According to HSE06, Hf at the Y position in Ni3 Y1 Zn2 (space group No. 65) (1 out of 6) has a DOS within ~0.4 eV of EF of 0.434 states/eV per atom. According to r2SCAN+rVV10, Au at the Si position in triiron silicide (Fe3Si) (space group No. 225) (1 out of 8) has a DOS within ~0.4 eV of EF of 0.766 states/eV per atom, a spin polarisation of the electronic states near the Fermi level of -48.04 %, a net spin magnetization integrated over the cell of 55.35 Bohr magnetons and a largest atomic spin magnetic moment of 2.696 Bohr magnetons. At the LDA level, N2 P1 Zr4 (space group No. 63) shows a DOS within ~0.4 eV of EF of 0.465 states/eV per atom. At the r2SCAN level, Ge2 La1 Ni1 (space group No. 62) shows a DOS within ~0.4 eV of EF of 0.396 states/eV per atom. At the PBEsol level, a neutral vacancy on the Sc sublattice (next to 3 Pd, 4 Pt and 1 Rh) in Pd1 Pt2 Rh1 Sc4 (space group No. 166) (32 atoms per supercell) shows a DOS within ~0.4 eV of EF of 0.576 states/eV per atom. At the PBEsol level, Co3 Cu5 (space group No. 69) shows a DOS within ~0.4 eV of EF of 0.959 states/eV per atom, a spin polarisation of the electronic states near the Fermi level of -64.89 % and a largest atomic spin magnetic moment of 1.562 Bohr magnetons. According to AM05, neutral antisite C on the Al sublattice (site 1 of 2) in Al3 C3 Hf4 Nb2 (space group No. 15) (24 atoms per supercell) has a DOS within ~0.4 eV of EF of 0.370 states/eV per atom. According to PBEsol, Ca1 Mn3 O12 V4 (space group No. 204) has a DOS within ~0.4 eV of EF of 0.495 states/eV per atom, a spin polarisation of the electronic states near the Fermi level of 46.28 % and a largest atomic spin magnetic moment of 3.603 Bohr magnetons.